Simulation summary

Task: estimate the r²SCAN result for Ag_Zn in CdHg2ZnTe4 (P-42m, No. 111) (1 out of 4).
Answer: lattice constant a 6.466 angstrom, unit cell dimension c 6.445 angstrom, average distance from the dopant site to its 4 nearest neighbors 2.765 angstrom and volumetric strain based on volume per atom 0.417 %

Task: estimate the r²SCAN result for Ni_V in wolframite-type indium orthovanadate (P2/c, No. 13) (1 out of 4).
Answer: lattice constant a 4.715 angstrom, lattice parameter b 5.591 angstrom, unit cell dimension c 4.970 angstrom, average distance from the dopant site to its 6 nearest neighbors 1.862 angstrom and volumetric strain based on volume per atom -0.690 %

Q: What does r²SCAN give for Te_Se in YScSe2 (R-3m, No. 166) (1 out of 14)?
A: The lattice constant a is 3.993 angstrom, the unit cell dimension c is 19.54 angstrom, the average distance from the dopant site to its 6 nearest neighbors is 2.992 angstrom and the volumetric strain based on volume per atom is 1.685 %.

Q: What does r²SCAN give for La5As4Bi (R-3m, No. 166)?
A: The lattice constant a is 4.435 angstrom, the unit cell dimension c is 54.76 angstrom, the crystal density is 6.425 g/cm3, the mean distance to the closest neighbouring atom is 3.122 angstrom and the minimum distance between any two atoms is 3.096 angstrom.

Q: What does r²SCAN give for Zn_Cu (site 3 of 3) in Sr2LaCu9 (C2/m, No. 12) (1 out of 27)?
A: The lattice constant a is 9.216 angstrom, the lattice parameter b is 5.317 angstrom, the unit cell dimension c is 9.020 angstrom, the average distance from the dopant site to its 7 nearest neighbors is 2.636 angstrom and the volumetric strain based on volume per atom is 0.622 %.

Task: estimate the r²SCAN result for Ca_La in fergusonite lanthanum orthoniobate (1 out of 4).
Answer: lattice constant a 7.320 angstrom, lattice parameter b 11.43 angstrom, unit cell dimension c 5.175 angstrom, average distance from the dopant site to its 8 nearest neighbors 2.483 angstrom and volumetric strain based on volume per atom -1.780 %

Task: estimate the r²SCAN result for Hf_Mo in A15 trimolybdenum silicide (Pm-3n, No. 223) (16.7% Hf doping).
Answer: lattice constant a 4.951 angstrom, average distance from the dopant site to its 14 nearest neighbors 2.884 angstrom and volumetric strain based on volume per atom 4.139 %

Task: estimate the r²SCAN result for Au2GaSn2 (Cmc21, No. 36).
Answer: lattice constant a 4.296 angstrom, lattice parameter b 13.06 angstrom, unit cell dimension c 8.577 angstrom, crystal density 9.675 g/cm3, mean distance to the closest neighbouring atom 2.684 angstrom and minimum distance between any two atoms 2.624 angstrom

Task: estimate the r²SCAN result for Ti_Ga (site 2 of 2) in monoclinic gallium sesquiselenide (1 out of 12).
Answer: lattice constant a 6.732 angstrom, lattice parameter b 11.86 angstrom, unit cell dimension c 6.698 angstrom, average distance from the dopant site to its 4 nearest neighbors 2.483 angstrom and volumetric strain based on volume per atom 1.039 %

Q: What does PBEsol give for Mn_Fe in UFe2Si2 (I4/mmm, No. 139) (1 out of 10)?
A: The lattice constant a is 3.916 angstrom, the unit cell dimension c is 9.140 angstrom, the average distance from the dopant site to its 4 nearest neighbors is 2.262 angstrom and the volumetric strain based on volume per atom is 0.479 %.

Q: What does r²SCAN give for Y6LiCu11Sn3Ge9 (P2, No. 3)?
A: The lattice constant a is 5.826 angstrom, the lattice parameter b is 10.40 angstrom and the unit cell dimension c is 9.211 angstrom.

Q: What does r2SCAN+rVV10 give for TaMoS3Se (P3m1, No. 156)?
A: The lattice constant a is 3.282 angstrom and the unit cell dimension c is 25.04 angstrom.

Q: What does PBEsol give for Ti12O23Cl (Fmm2, No. 42)?
A: The lattice constant a is 11.34 angstrom, the lattice parameter b is 12.60 angstrom and the unit cell dimension c is 12.15 angstrom.

Task: estimate the rev-vdW-DF2 result for Bi2Te2O (C2/m, No. 12).
Answer: lattice constant a 7.065 angstrom, lattice parameter b 4.090 angstrom, unit cell dimension c 9.837 angstrom, crystal density 8.287 g/cm3, mean distance to the closest neighbouring atom 2.830 angstrom and average nearest-neighbor distance around O (CN = 6) 2.716 angstrom

Task: estimate the r²SCAN result for Hf substituting for Sc in rock-salt ScN (Fm-3m) (6.25% Hf).
Answer: lattice constant a 4.508 angstrom, average distance from the dopant site to its 6 nearest neighbors 2.217 angstrom and volumetric strain based on volume per atom -0.144 %

Task: estimate the r²SCAN result for Sn_Mg (next to 2 Ag, 1 Au, 5 La and 4 Mg) in Mg4La2AuAg (Amm2, No. 38) (1 out of 16).
Answer: lattice constant a 8.074 angstrom, lattice parameter b 4.659 angstrom, unit cell dimension c 10.59 angstrom, average distance from the dopant site to its 12 nearest neighbors 3.297 angstrom and volumetric strain based on volume per atom -0.322 %